First-principles data

According to MACE-MPA-0 (machine-learned potential), InCd2KTe4 (space group No. 121) has a volume of 40.2 Å³/atom. At the WC level, AlTiBiLaO6 (space group No. 146) shows an electronic density of states near the Fermi level (within about 0.2 eV) of 0.297 states/eV per atom, a spin polarization near EF of 82.35 % and a largest single-site spin moment (m_max) of 0.521 Bohr magnetons. According to optB88-vdW, RhAuO2 (space group No. 166) has a bulk modulus B0 of 176 GPa. According to evGW0@r2SCAN, Pb2Sb2O7 (space group No. 74) has a theoretical minimum direct band gap of 3.439 eV. At the HSE06 level, In3NaP2Te2 (space group No. 115) shows a density ρ of 4.533 g cm⁻³, a mean nearest-neighbour (NN) spacing of 2.689 angstrom, a unit cell dimension a of 4.309 angstrom, a unit-cell edge length c of 13.51 angstrom and an average Te-site bond length (4 nearest neighbors) of 2.912 angstrom. At the HSE06+D3 level, F (space group Fmmm) (at 2 GPa) (remark: doubtful: two programs disagree under rVV10) shows a theoretical minimum direct band gap of 5.627 eV. At the LDA level, HfNiRhIn (space group F-43m) shows an electronic density of states near the Fermi level (within about 0.2 eV) of 0.678 states/eV per atom and an avg. Fermi velocity vF of 4.164 10⁵ m/s. According to LDA, HfTaNi6 (space group P-6m2) has a theoretical bandgap energy of 0.00 eV.